With r2SCAN, we obtain for BaCaAg2S2F2 in P4mm a volume of 19 Å³ per atom. Calculations on ordered Ta1.5Nb1.5Pt in R32 with r2SCAN yield a volume of 17 Å³ per atom. Calculations on LiSrBi in P4/nmm with PBEsol yield a volume of 28 Å³ per atom. With HSE06, we obtain for intermetallic PdPtCuAl in Fmmm a volume of 14 Å³ per atom. Calculations on the yttrium scandium gallium selenide Y3Sc2GaSe6 in Cm with MS0 yield a volume of 23 Å³ per atom. Calculations on intermetallic TiNi5 in Cmmm with SOGGA yield a volume of 11 Å³ per atom. Calculations on Al4Se3STe2 in Cm with PET-OMAD-S+D3(BJ) (machine-learned potential) yield a volume of 25 Å³ per atom. With EAM (force field), we obtain for intermetallic TiMo11 in Cmmm a volume of 16 Å³ per atom.